Calculated properties

GGA-PBEsol gives MgCs2Br4 (I4/mmm) (remark: doubtful) a hole mass (harmonic mean over directions) of 1.502 m_e.
vdW-DF3-opt1 gives SnSiGe2 (C2/m) a volume of 25 Å³ per atom.
DFT-LDA predicts that GaTl3Sr2P4 (Cm) (remark: doubtful: it includes the strain energy of another functional's geometry) has an energy of mixing from SrGa2P2 and SrTl2P2 in the R-3m structure of 10.85 meV/atom.
HSE predicts that Pt7Te (Fm-3m) has a calculated band gap of 0.0 eV.
r²SCAN gives CdMgCa2O4 (Cmmm) (remark: doubtful) a hole mass (harmonic mean over directions) of 1.087 m_e.
EAM (force field) gives niobium (Fddd) (remark: without LO-TO splitting) a highest zone-center phonon frequency of 185 cm⁻¹.
GGA-PBEsol gives GaCo2Ge (Fm-3m) a bulk modulus of 192 GPa.
r2SCAN+D4 predicts that Cd4Zn2MgO7 (Imm2) has a volume of 14 Å³ per atom.